DFT-r2SCAN predicts that ZnNbF6 in #12 has a Nb local moment of 0.49 μ_B.
DFT-r2SCAN predicts that WCrPt6 in #123 has a W local moment of 0.40 μ_B and a Cr local moment of 3.49 μ_B.
DFT-r2SCAN predicts that YZrCo2Al in Imm2 has an Y local moment of -0.13 μ_B, a Zr local moment of -0.30 μ_B and a Co local moment of 1.06 μ_B.
r²SCAN+U predicts that CuMn5(PO4)6 in #1 has a Cu local moment of -1.05 μ_B.
DFT-r2SCAN predicts that SrTiAsF in #129 has a Ti local moment of 1.11 μ_B.
DFT-r2SCAN predicts that Ce2Ir5B4 in Fmmm has a Ce local moment of 0.89 μ_B.
r²SCAN+U predicts that U2ClF6 in #12 has a U local moment of 2.12 μ_B and a Cl local moment of -0.03 μ_B.
DFT-r2SCAN predicts that FeNi12Si3 in P4/mmm has a Fe local moment of 3.24 μ_B.
r²SCAN+rVV10 gives K3Y2USe6 in #12 a U local moment of 2.70 μ_B.
r²SCAN+U gives Ca2MgCr2O8·2H2O in #2 a Cr local moment of 0.77 μ_B.
DFT-r2SCAN predicts that ScZr2Ga2 in #127 has a Sc local moment of 0.24 μ_B and a Zr local moment of 0.17 μ_B.
r²SCAN+rVV10 gives Cs2BeCrSe4 in #70 a Cr local moment of 2.03 μ_B and a Se local moment of -0.04 μ_B.